Computed values

compound & space group & system & method & remark & vertical photoluminescence energy for electron capture at charge +2 [eV] & vertical optical transition energy for electron ionization at q = +1 [eV] \\
\hline
β-Ga2O3 & C2/m & P on O's site, on the O site with 3 Ga neighbours at a mean 1.87 Å, net spin 1 μB at charge +2 and 0 μB at charge +1, in a metastable form at charge +2 & DD-r2SCAN & one charge is never the lowest (negative U); such values missed their lab check & 2.54 & 4.92 \\